First-principles data

[r²SCAN] Sr3IrAg (space group C2/m): field gradient Vzz (Ag) = -6.52 ×10²¹ V/m², field gradient's asymmetry (Ag) = 0.06
[HSE] In2Cs3Cl9 (space group R-3c, rhombohedral): computed least direct gap = 4.94 eV, computed band gap with spin-orbit coupling = 4.94 eV
[r²SCAN] GaNiSc (space group Pnma, orthorhombic): quadrupole coupling size (Ni) = 18.3 MHz, highest NQR line (Ni) = 9.80 MHz, field gradient Vzz (Ga) = 7.80 ×10²¹ V/m², field gradient's asymmetry (Ga) = 0.20, quadrupole coupling size (Ga) = 32.3 MHz, highest NQR line (Ga) = 16.2 MHz
[r²SCAN] TaPd2Pt (space group I-4m2): interband ε2 (3 eV) = 33, interband ε2 (5 eV) = 9.7
[r²SCAN] CoMgSi2 (space group Cmcm, orthorhombic): shear modulus = 72.1 GPa, Young's modulus = 179 GPa, Poisson ratio = 0.25, density = 4.26 g/cm³, hydrostatic bulk modulus = 113 GPa, universal anisotropy index = 1.9
[r²SCAN] Al5Ni2Sc (space group I4/mmm, tetragonal): mean Bader charge (Sc) = 1.28 e, mean Bader charge (Ni) = -2.35 e, mean Bader charge (Al) = 0.68 e
[r2SCAN+rVV10] vacancy-ordered double perovskite Rb2TeBr6 (space group Fm-3m): mean Bader charge (Rb) = 0.88 e, mean Bader charge (Te) = 1.42 e, mean Bader charge (Br) = -0.53 e
[r2SCAN+rVV10] Sr6ZnBi2 (space group P-62m): log moment slope with log volume = 0.30, hydrostatic bulk modulus = 26.3 GPa